{"compound": "Al(acac)Cl₂* on Al-terminated Ni₂Al₃(10-11)", "system": "acac: acetylacetonate", "method": "rev-vdW-DF2", "longest intra-adsorbate C-O bond length [Å]": 1.49, "longest intra-adsorbate Al-Cl bond length [Å]": 2.51}